Task: estimate the HSE06 on r2SCAN geometries result for an O atom (bonded to 2 In and 1 Ga; 3.41 Å from the defect) at interstitial H (charge +1; as a hydroxyl; nearest metals Zn at 2.6 Å, In at 2.7 Å, In at 2.8 Å, Ga at 3.2 Å and Ga at 3.2 Å) in amorphous InGaZnO4 of low density (5.53 g/cm³) (remark: such values missed their lab check; a learned potential made the glass; includes a lasting rearrangement of the glass).
Answer: ¹⁷O QCC (C_Q) 5.35 MHz